First-principles data

Q: What does r2SCAN+rVV10 give for BaYCuTeS₂ [Cmcm]?
A: The mean atomic volume is 27 A^3/atom.

Q: What does r2SCAN+U give for Tl₂Np₂O₇ [C2/m]?
A: The mean atomic volume is 18 A^3/atom.